Calculated properties

According to PBE, rhombohedral GaInNAs (space group #160) has an a-axis length of 3.812 angstrom, a cell parameter along the c axis of 18.77 angstrom, a ρ of 5.768 g/cc, an average distance from each atom to its closest neighbor of 2.158 angstrom and a shortest interatomic distance d<sub>min</sub> of 1.964 angstrom. According to PBEsol, gallium substituting for aluminum in hexagonal AlSc<sub>2</sub> (space group #194) (sublattice concentration 1/12) has a DOS near E<sub>F</sub> (about ±0.4 eV) of 1.118 states/eV per atom. At the SevenNet-l3i5 (machine-learned potential) level, a neutral oxygen vacancy in trigonal BaSb<sub>2</sub>O<sub>6</sub> (space group #162) (vs. pure elements, 27 atoms/cell) shows a formation enthalpy of 4.03 eV. At the PBEsol level, orthorhombic Ba<sub>2</sub>Si<sub>3</sub>Ge (space group #44) shows a formation energy of -0.43 eV per atom. At the PET-OMat-S (machine-learned potential) level, the (010) surface plane of orthorhombic NiFeB<sub>2</sub> (space group #38) (7.3 Å slab) shows an E<sub>surf</sub> of 2.85 J/m2. According to PBEsol+SOC, the (110) surface plane of GaP (3.9 Å slab) has a calculated smallest direct gap of 2.028 eV. In the lab, bulk GaP (F-43m) shows a smallest direct gap of 2.77 eV (E0 transition). At the PBEsol level, the (010) surface plane of orthorhombic TlYGe (space group #63) (20.7 Å slab) (remark: doubtful: it includes the strain energy of another functional's geometry) shows an E<sub>surf</sub> of 0.96 J/m2. At the PBE level, LiCoAs (space group P4/nmm) shows a DOS near E<sub>F</sub> (about ±0.2 eV) of 0.712 states/eV per atom.